DFT results

formula	system	theory	remark	E_F − E_C (rigid-band approximation, undoped host at the same electron concentration) [eV]	DOS at the Fermi level in the rigid-band approximation (undoped host, same electron density) [per eV per cm³]
Zn2SnO4 (P4122) with 6.25% of the Zn sites occupied by Ce (1.5×10²¹ cm⁻³)	periodically repeated neutral dopants, site with 4 O neighbors and point symmetry 2, r2SCAN lattice constants of the pristine host, no SOC	TASK on r²SCAN geometries	not checked against measurements	1.286	2.3e+21